Simulation summary

A substitutional F impurity at the As site (FAs) in Al2SbAs (P-4m2) (an ordered alloy) was studied in DD-RSH-CAM, where its nearest-neighbor F-Al distance (charge state +2) equals 1.88 Å, its off-center displacement of F (charge state +2) equals 1.11 Å, its nearest-neighbor F-Al distance (charge state 0) equals 1.87 Å and its off-center displacement of F (charge state 0) equals 1.36 Å.
A substitutional F impurity at the P site (FP) in GaAl3P4 (P-43m) (an ordered alloy) was studied in r2SCAN, where its nearest-neighbor F-Al distance (charge state 0) equals 1.86 Å and its off-center displacement of F (charge state 0) equals 1.23 Å.